Computed values

## Ni12MgSi3 (space group P4/mmm)
HSE06 hybrid DFT results
calculated band gap: 0.00 eV

## HfPdSb (space group P-62m, no. 189)
r2SCAN meta-GGA results
volume: 19.4 Å³/atom

## K2HgSiTe4 (space group I-42m, no. 121), +1.5% uniaxial strain along [001]
GGA-PBEsol results
volume: 32.3 Å³/atom

## Mo5Ag3 (space group C2/m, no. 12)
EAM (force field) results
bulk modulus: 186 GPa

## Ca2CeIr (space group Cmcm, no. 63)
HSE06 hybrid DFT results
density of states within about 0.2 eV of the Fermi level: 0.448 states/eV per atom
spin polarisation near the Fermi level: 3.21 %
largest spin moment on one atom: 0.973 μB

## CoCu11 (space group C2/m, no. 12)
r2SCAN meta-GGA results
lattice constant a: 8.396 Å
lattice constant b: 7.615 Å
lattice constant c: 4.377 Å
density: 9.143 g/cm³
mean distance to the nearest neighbour: 2.526 Å
β of the conventional cell: 100.3 °

## MgHg2S2Se (space group I4mm, no. 107)
HSE06 hybrid DFT results
remark: doubtful: it includes the strain energy of another functional's geometry
energy of formation: -0.48 eV/atom

## HfTaWN3 (space group P3m1, no. 156)
r2SCAN meta-GGA results
volume: 10.8 Å³/atom

## V4CrMn3 (space group P4/mmm, no. 123)
GGA-PBEsol results
density of states within about 0.2 eV of the Fermi level: 0.643 states/eV per atom

## K4OBr2 (space group I4/mmm, no. 139), +3% uniaxial strain along [110], other dimensions held
r2SCAN meta-GGA results
energy relative to the unstrained cell: 2.228 meV/atom
uniaxial stress, positive in tension: 0.832 GPa

## Rh2Pd2SbAs (space group P4mm, no. 99)
SevenNet-l3i5 (machine-learned potential) results
energy of formation: -0.44 eV/atom

## CsMnNiCl6 (space group P312)
DFT-LDA results
calculated band gap: 0.00 eV